Computed values

- Mg6Sb2PAs in C2/m: PBEsol mean interatomic distance between phosphorus and its 6 nearest neighbouring atoms 2.594 Å, mean interatomic distance between antimony and its 6 nearest neighbouring atoms 2.868 Å